DFT results

Al₂Fe₃Pb (space group P3̄m1) / WC / mean atomic volume: 13.2 A^3/atom
CaCd₂S₄Zn (space group R3m) / SCAN+rVV10 (remark: doubtful: the cell isn't fully relaxed) / mean atomic volume: 24.8 A^3/atom
InSiTi (space group Cmcm) / DFT (LDA) / mean atomic volume: 16.8 A^3/atom
AuCuIn₂ (space group Amm2) / HISS (remark: doubtful: it relaxed to a cell whose proportions differ from the given one's by over 8%) / mean atomic volume: 19.6 A^3/atom
MoTiZr (space group I4mm) / DFT-r2SCAN / mean atomic volume: 18.4 A^3/atom
C₂Ge₃Pb₅ (space group R3m), under 4 GPa / MACE-MPA-0 (machine-learned potential) / mean atomic volume: 24.6 A^3/atom
ordered W₀.₅Mo₀.₅Al₅ (space group P312) / r2SCAN+rVV10 / mean atomic volume: 15.0 A^3/atom
CdSb₄TeTl₄ (space group R3m) / DFT-HSE06 / mean atomic volume: 36.8 A^3/atom
Br₄F₄Pb₃Sn (space group Cm) / rVV10 / mean atomic volume: 26.9 A^3/atom
Au₄GaHf (space group Cmmm) / rMS-RPBEl / mean atomic volume: 17.4 A^3/atom
ordered FrZn₀.₅Cd₀.₅I₃ (space group P3̄m1) / DFT-r2SCAN / mean atomic volume: 43.0 A^3/atom
CuNiP₂Sr₂ (space group P6̄m2) / DFT (LDA) / mean atomic volume: 19.1 A^3/atom